Simulation summary

Calculations on CaMnBeP2 [P4/nmm] with hybrid DFT (HSE06) yield a calculated minimum direct energy gap of 1.23 eV.
Calculations on Ag₃Co₃Y [I4/mmm] with DFT (r2SCAN) yield a density of 8.45 g/cm^3, an E_hull (compound itself excluded from the hull) of 181 meV/atom, an atomisation energy per atom of 3.81 eV atom⁻¹ and a density of states at the Fermi level of 0.74 per eV per atom.
Calculations on OZr₃(213̄0) surface [P6₂22] with DFT (PBEsol) yield a surface energy γ of 1.97 J/m^2.
With a test of r2SCAN+U+rVV10's magnetic order (no splitting calculated), we obtain for perovskite CuSeO3 [Pnma] (remark: not an altermagnet) an average altermagnetic splitting ⟨ΔE⟩ from HSE06 of 0.000 eV.